Simulation summary

Rb2NbBr2I4 [No. 12] by r²SCAN (remark: doubtful: a missing or small moment may come from starting with too little spin, or none) → formation energy -1.37 eV atom⁻¹
Li2H8AsPC2O6 [No. 4] by HSE06+D3 → energy of mixing ΔE_mix (reference states: LiH4PCO3 and LiH4AsCO3, both in space group P21/c) 0.887 meV/atom